Simulation summary

(112̄0)-oriented AlGa₂P₂Sb surface (P3m1, trigonal), 4.1 Å film | DFT-PBEsol | electron affinity 3.8 eV